Computed values

Formula  Space group  System  Theory  Remark  Result
Pb4Zr3TiO12  P1  Nb on Ti's site, in the growth that favours it most  r²SCAN with HSE06 band edges  further charges may be stable  formation energy (charge +1, Fermi level at VBM) -2.39 eV
delafossite AgScO2  R-3m  Mn on Sc's site, in equilibrium with the phases into which the crystal would decompose  r²SCAN with HSE06 band edges  -  formation energy (charge +1, Fermi level at VBM) -0.89 eV; formation energy (charge 0, Fermi level at VBM) 0.86 eV
tetragonal TiSnO4  I4_1md  point defect Al_Sn, growth conditions giving the lowest defect formation energy  r²SCAN with HSE06 band edges  -  formation energy (charge 0, Fermi level at VBM) 1.75 eV; formation energy (charge -1, Fermi level at VBM) 2.44 eV
WN2  Fd-3m  N on W's site, in equilibrium with the phases into which the crystal would decompose  r²SCAN with HSE06 band edges  further charges may be stable; From another starting structure this defect rearranged the whole cell, so a lower form exists, its energies are upper limits, and its levels may be wrong  formation energy (charge +3, Fermi level at VBM) 2.59 eV; formation energy (charge +2, Fermi level at VBM) 3.77 eV
orthorhombic lanthanum aluminium oxide  Cmcm  point defect Sm_La, 8e position (0.33, 0, 0), grown under conditions most conducive to this defect  r²SCAN with HSE06 band edges  -  formation energy (charge +1, Fermi level at VBM) -0.42 eV; formation energy (charge 0, Fermi level at VBM) 0.47 eV
OII-hafnium(IV) oxide  -  point defect Zr_Hf, growth conditions giving the lowest defect formation energy  r²SCAN with HSE06 band edges  further charges may be stable  formation energy (charge 0, Fermi level at VBM) 0.39 eV
monoclinic Ba2LaNbO6  C2/m  point defect La_Nb, growth conditions giving the lowest defect formation energy  r²SCAN with HSE06 band edges  further charges may be stable  formation energy (charge -1, Fermi level at VBM) 4.29 eV; formation energy (charge -2, Fermi level at VBM) 5.55 eV
zircon-type lutetium vanadate  -  point defect Mo_V, growth conditions giving the lowest defect formation energy  r²SCAN with HSE06 band edges  further charges may be stable  formation energy (charge +1, Fermi level at VBM) -3.08 eV; formation energy (charge 0, Fermi level at VBM) 0.51 eV
γ-manganese tetraphosphide  -  point defect As_P, lattice site 4a (0.2 0.25 0.44), growth environment most favourable for its incorporation  r²SCAN with HSE06 band edges  -  formation energy (charge 0, Fermi level at VBM) 0.27 eV
tetragonal scheelite BiVO4  I41/a  Sn on Bi's site, in the growth that favours it most  r²SCAN with HSE06 band edges  -  formation energy (charge +1, Fermi level at VBM) -0.72 eV; formation energy (charge 0, Fermi level at VBM) 1.63 eV; formation energy (charge -1, Fermi level at VBM) 3.45 eV
Sr6TiO8  Fm-3m  Ho on Sr's site, in the growth that favours it most  r²SCAN with HSE06 band edges  further charges may be stable  formation energy (charge 0, Fermi level at VBM) 0.05 eV
2H-tungsten(IV) sulfide  -  point defect K_i, growth conditions giving the lowest defect formation energy  r²SCAN+rVV10 with HSE06 band edges  -  formation energy (charge +1, Fermi level at VBM) 1.72 eV; formation energy (charge 0, Fermi level at VBM) 3.22 eV
orthorhombic lanthanum yttriate  -  point defect Vac_Y, growth conditions giving the lowest defect formation energy  r²SCAN with HSE06 band edges  -  formation energy (charge +3, Fermi level at VBM) 2.58 eV; formation energy (charge +2, Fermi level at VBM) 3.34 eV; formation energy (charge +1, Fermi level at VBM) 4.25 eV; formation energy (charge 0, Fermi level at VBM) 5.60 eV; formation energy (charge -1, Fermi level at VBM) 6.99 eV; formation energy (charge -3, Fermi level at VBM) 9.29 eV
double perovskite Ba2ZnMoO6  -  point defect Nb_Mo, growth conditions giving the lowest defect formation energy  r²SCAN with HSE06 band edges  -  formation energy (charge -1, Fermi level at VBM) 2.13 eV
tetragonal BaTiO3  P4mm  La on Ba's site, in the growth that favours it most  r²SCAN with HSE06 band edges  further charges may be stable; By its imaginary polar vibration the perfect crystal would distort at 0 K, and these numbers are for the undistorted form  formation energy (charge +1, Fermi level at VBM) -3.17 eV; formation energy (charge 0, Fermi level at VBM) 0.14 eV
triclinic Ca2TiSnSi2O10  P-1  point defect Pr_Ca, growth conditions giving the lowest defect formation energy  r²SCAN with HSE06 band edges  further charges may be stable  formation energy (charge 0, Fermi level at VBM) 0.68 eV
cubic BaSr3F8  Pm-3m  vanadium substitutional on strontium, growth conditions giving the lowest defect formation energy  r²SCAN with HSE06 band edges  -  formation energy (charge +3, Fermi level at VBM) -8.56 eV; formation energy (charge +2, Fermi level at VBM) -7.06 eV; formation energy (charge +1, Fermi level at VBM) -4.15 eV; formation energy (charge 0, Fermi level at VBM) 1.36 eV; formation energy (charge -1, Fermi level at VBM) 8.76 eV; formation energy (charge -2, Fermi level at VBM) 17.65 eV
monoclinic samarium(III) iodate  P2_1/c  point defect O_i, equilibrated with the crystal's decomposition phases  r²SCAN with HSE06 band edges  further charges may be stable  formation energy (charge +2, Fermi level at VBM) -1.52 eV; formation energy (charge +1, Fermi level at VBM) 0.30 eV
tetragonal rutile tin(IV) oxide  -  point defect Vac_Sn, growth conditions giving the lowest defect formation energy  r²SCAN with HSE06 band edges  -  formation energy (charge +4, Fermi level at VBM) 5.74 eV
β-RbSmMo2O8  -  point defect Nb_Mo, growth conditions giving the lowest defect formation energy  r²SCAN with HSE06 band edges  further charges may be stable  formation energy (charge 0, Fermi level at VBM) 2.39 eV; formation energy (charge -1, Fermi level at VBM) 3.83 eV
ferroelectric barium aluminum oxide  -  point defect Ba_i, growth conditions giving the lowest defect formation energy  r²SCAN with HSE06 band edges  further charges may be stable  formation energy (charge +1, Fermi level at VBM) -2.01 eV
trigonal YAlTeO6  P-31c  point defect Vac_Te, growth conditions giving the lowest defect formation energy  r²SCAN with HSE06 band edges  -  formation energy (charge +3, Fermi level at VBM) 4.81 eV; formation energy (charge +2, Fermi level at VBM) 6.18 eV
La3AgO6  P2/m  Zr on La's site, site 2n at 0.39 0.5 0.23, in equilibrium with the phases into which the crystal would decompose  r²SCAN with HSE06 band edges  further charges may be stable  formation energy (charge +1, Fermi level at VBM) -0.30 eV
monoclinic Cu2SiTe3  Cc  point defect Mn_Cu, lattice site 4a (0.01 0.25 0.5), growth environment most favourable for its incorporation  r²SCAN+rVV10 with HSE06 band edges  -  formation energy (charge +1, Fermi level at VBM) 0.54 eV